Calculated properties

| formula | space group | system | functional | remark | result | experiment |
|---|---|---|---|---|---|---|
| KMgSb | P4/nmm | -4.5% biaxial strain in the (110) plane, other dimensions held | HSE06@PBE | - | calculated band gap 1.88 eV | - |
| LaYAl2O6 | I-42m | at 8 GPa | SevenNet-0 (machine-learned potential) | - | volume 10.3 Å³ per atom | - |
| TiGe | P-3m1 | - | r2SCAN | - | energy of formation 0.11 eV per atom | - |
| NiTe | P63/mmc | on the lattice of CrTe | PBE | - | net moment 0.00 μB per atom | - |
| Al4As3Sb | Pmm2 | on the lattice of Ga4As3Sb | PET-OMat-S (machine-learned potential) | - | bulk modulus 59 GPa | - |
| Cs2BrI | P4/mmm | - | PBE | - | shear modulus (Hill average) 4.49 GPa; Young's modulus (Hill average) 11.56 GPa; elastic constant C11 14.77 GPa; elastic constant C12 9.27 GPa; elastic constant C13 3.17 GPa | - |
| B2NAs | P-6m2 | - | rev-vdW-DF2 | - | energy of formation 0.68 eV per atom | - |
| LuScFe4O8 | C2/m | - | r2SCAN | not the ground state | calculated band gap 0.00 eV | - |
| SnBr2 | Pnma | on the lattice of SnCl2 | r2SCAN+rVV10 | doubtful | hole mass (harmonic mean over directions) 1.041 m_e | - |
| Ge2SeTe | Cm | +2% biaxial strain in the (010) plane | GLLB-SC | - | mean electron mass 0.28 electron masses | - |
| MgCdSe2 | P3m1 | - | HSE06 | - | calculated band gap 2.41 eV | - |
| SrCaO2 | R-3m | - | PBE | - | hole mass (harmonic mean over directions) 0.854 m_e; shear modulus (Hill average) 61.61 GPa; Young's modulus (Hill average) 151.5 GPa; elastic constant C11 173.1 GPa; elastic constant C12 53.95 GPa | - |
| TaW2Ti | Pmmm | - | PBEsol | - | volume 16.1 Å³ per atom | - |
| Ag9InSnSb | P4mm | +2.4% uniaxial strain along [110], other dimensions held | PBE | - | calculated band gap 0.00 eV | - |
| Mo3Ni2Si10 | I4/mmm | - | PET-OMat-S (machine-learned potential) | - | energy of formation -0.21 eV per atom | - |
| Pb2SnHf3O9 | P4/mmm | - | SevenNet-l3i5 (machine-learned potential) | - | energy of formation -2.51 eV per atom | - |
| InGa4AlN6 | P3m1 | - | GFN1-xTB (tight binding) | - | lowest optical phonon at the zone centre (negative if imaginary) 45.05 cm⁻¹ | - |
| 4H-SiC | P63mc | -0.5% biaxial strain in the (10-10) plane | MACE-MPA-0 (machine-learned potential) | - | energy relative to the unstrained cell 0.869 meV/atom; mean in-plane stress, positive in tension -2.654 GPa | - |
| Sc3InAlN5 | Imm2 | +0.75% biaxial strain in the (001) plane | PBE | - | volume 11.4 Å³ per atom | - |
| ZrSi5N8 | R-3m | - | GFN1-xTB (tight binding) | without LO-TO splitting | top optical phonon 757 cm⁻¹ | - |
| HfWO4 | Pmn21 | +1.2% biaxial strain in the (001) plane | LDA | - | calculated band gap 0.00 eV | - |
| Cd4ZnS3Se2 | R3m | +2.4% biaxial strain in the (0001) plane | MACE-MPA-0 (machine-learned potential) | - | energy relative to the unstrained cell 7.535 meV/atom; mean in-plane stress, positive in tension 1.853 GPa | - |
| alumotantite (AlTaO4) | - | - | HSE06@PBE | doubtful: the k-points may have missed a band edge, or a crossing of bands | calculated band gap 5.22 eV | - |
| Pb3Sn2TiO9 | Pm | - | PBEsol | - | mean electron mass 0.44 electron masses | - |
| GeF2 | P212121 | +1% biaxial strain in the (100) plane, other dimensions held | HSE06@PBE | - | calculated smallest direct gap 5.581 eV | - |
| In2SSe2 | P-3m1 | - | PET-OMat-S+D3(BJ) (machine-learned potential) | without LO-TO splitting | top optical phonon 221 cm⁻¹ | - |
| HfZrN2 | P-6m2 | -0.8% biaxial strain in the (0001) plane | TPSS | - | density of states within about 0.2 eV of the Fermi level 0.259 states/eV per atom | - |
| Suzuki-type Li6MgCl8 | - | - | WC | doubtful: it includes the strain energy of another functional's geometry | energy of formation -1.90 eV per atom | - |
| K5LiS6 | Amm2 | - | PBE | - | energy of formation -0.89 eV per atom | - |
| InCuO | Cmme | - | PBEsol | - | calculated band gap 0.00 eV | - |
| rocksalt BaSe | Fm-3m | - | PBEsol | - | static permittivity 13.7 | static permittivity = 10.7 |
| Pb2CuS3 | P-6 | - | LDA | - | density of states within about 0.2 eV of the Fermi level 0.757 states/eV per atom | - |